## TiSnTe4 (Cmc21)
DFT-HSE06 results
calculated direct gap E_g,dir: 0.685 eV

## monoclinic Lu2ZnPtO6 (C2/m)
DFT-r2SCAN results
harmonic mean of the directional hole effective masses: 1.597 m₀